## V₃Ga₂C [P4₁32], Si dopant on a Ga site (Si_Ga), 1/8 substitution
DFT (r2SCAN) results
calculated highest occupied to lowest unoccupied eigenvalue gap: 0.000 eV

## ordered Cd₀.₅Zn₀.₅Te [Cm], In dopant on a Zn site (InZn) (site 3 of 4), 1/12 substitution
DFT (r2SCAN) results
calculated highest occupied to lowest unoccupied eigenvalue gap: 0.000 eV